Compound; Symmetry; System; Method; Remark; Result
CdZn3Se3Te; #8; -1.2% uniaxial strain parallel to [010]; PBE; -; uniaxial stress σ (positive in tension) -0.717 GPa
Pb2CGe; #115; -; PBEsol; -; mean atomic volume 24.7 Å³/atom
In2GaAlN4; #8; -; r2SCAN; -; effective mass of electrons 0.14 m_e
ordered HgS0.6Se0.4; #160; (0001) plane strained biaxially by -1%; PBEsol; -; perpendicular strain ε_⊥ along the (0001) normal 0.946 %
Sc3TlN; #221; -; PBE; -; lowest ω_opt(Γ) (< 0 if imaginary) 123.4 cm-1
B2 WMo; Pm-3m; -1.5% uniaxial strain along [111]; PBEsol; -; "lattice parameter a 3.138 Å; crystallographic density D_x 15.04 g/cc; mean nearest-neighbour distance 2.682 Å; minimum distance from Mo to its nearest neighbors 2.682 Å; longest Mo bond length in the first coordination shell 2.730 Å; mean lateral strain ε_lat 0.473 %"
LaTiAl2O6; #125; -; PBEsol; -; net spin moment 0.10 μB/atom
PdCrO2; C2/m; +3% biaxial strain in the (001) plane; PBE; -; "longest Pd bond length in the first coordination shell 2.022 Å; perpendicular strain ε_⊥ along the (001) normal -1.653 %"
IrCoSi4; P4/mmm; -; SevenNet-l3i5 (machine-learned potential); doubtful: it relaxed to a cell whose proportions differ from the given one's by over 8%; E_form -0.52 eV/atom
MgCuPCl; #25; -0.75% uniaxial strain parallel to [100]; PW91; -; "density of states N(E) averaged over approximately E_F ± 0.2 eV 0.246 states/eV per atom; average band velocity magnitude at E_F 4.677 10⁵ m/s; energy difference ΔE with respect to the unstrained lattice 0.143 meV atom⁻¹; uniaxial stress σ (positive in tension) -0.336 GPa"
SiGe; P-6m2; -1% biaxial strain in the (10-10) plane; PBE; -; "energy difference ΔE with respect to the unstrained lattice 2.520 meV atom⁻¹; ⟨σ_∥⟩ (tension positive) -1.854 GPa"
MoReS4; #6; -; PW91; -; calculated band gap E_g 0.00 eV
CdMnBi2; #129; -; MACE-MPA-0 (machine-learned potential); -; mean atomic volume 25.1 Å³/atom
Ga3P2Sb; #119; (110) plane strained biaxially by -1.5%; PBEsol; -; "lattice parameter a 4.003 Å; c lattice constant 16.71 Å; crystallographic density D_x 4.876 g/cc; mean nearest-neighbour distance 2.410 Å; minimum distance from Ga to its nearest neighbors 2.379 Å; longest Ga bond length in the first coordination shell 2.565 Å"
AlTaN2O; #12; (001) plane strained biaxially by +1.6%; SevenNet-l3i5 (machine-learned potential); -; mean atomic volume 12.3 Å³/atom
hcp Cd; P63/mmc; at 6 GPa; PBEsol; without LO-TO splitting; top zone-centre optical mode 135 cm-1